vanadium disulfide (#164) / r²SCAN+rVV10 / lowest optical phonon at the zone centre (negative if imaginary): 229.5 cm⁻¹
InGaPSb (R3m), -1% biaxial strain in the (0001) plane / PBEsol / lowest optical phonon at the zone centre (negative if imaginary): 28.56 cm⁻¹
Ga2GeTe4 (#119) / SevenNet-l3i5 (machine-learned potential) / lowest optical phonon at the zone centre (negative if imaginary): -61.81 cm⁻¹
Bi2GaLaO6 (#146) / MACE-MPA-0+D3(BJ) (machine-learned potential) / lowest optical phonon at the zone centre (negative if imaginary): 96.64 cm⁻¹
MoN2Ti (#166) / PBE / lowest optical phonon at the zone centre (negative if imaginary): 124.5 cm⁻¹
BeCdSe3Zn (#156) / MACE-MPA-0 (machine-learned potential) / lowest optical phonon at the zone centre (negative if imaginary): 36.47 cm⁻¹
ordered Ga0.25Al0.75N (#215), (001) biaxial strain, ε = -2% / PBE / lowest optical phonon at the zone centre (negative if imaginary): 241.8 cm⁻¹ / mean electronic relative permittivity: 4.870
Gd2TiN3 (Immm) / SevenNet-0 (machine-learned potential) / lowest optical phonon at the zone centre (negative if imaginary): -277.5 cm⁻¹
trigonal potassium hexafluorogermanate, uniaxially strained by -0.75% along [0001] / PBEsol / lowest optical phonon at the zone centre (negative if imaginary): 73.99 cm⁻¹ / mean electronic relative permittivity: 2.108 / long-wavelength refractive index (mean over directions): 1.452 / birefringence (extraordinary less ordinary index): -0.015; vs observed: unstrained K2GeF6 (P-3m1): refractive index 1.383 (at 589 nm, middle principal value)
BrClLi6O2 (#123), (001) biaxial strain, ε = -1% / MACE-MPA-0 (machine-learned potential) / lowest optical phonon at the zone centre (negative if imaginary): 105.8 cm⁻¹
MnPdAgIn (F-43m) / MACE-MPA-0 (machine-learned potential) / lowest optical phonon at the zone centre (negative if imaginary): 100.2 cm⁻¹
AlN4ScY2 (#10) / PET-OMAD-S+D3(BJ) (machine-learned potential) / lowest optical phonon at the zone centre (negative if imaginary): 74.73 cm⁻¹